Simulation summary

Within r2SCAN, Au$_{3}$BO$_{3}$ [R$\bar{3}$c, no. 167] is found to have a formation energy of -0.84 eV/atom.
Within r²SCAN+rVV10, KCaBi [P$\bar{6}$2m, no. 189] is found to have a density of 4.33 g/cm³, an energy above competing phases of 97 meV/atom and a cohesive energy of 2.67 eV/atom.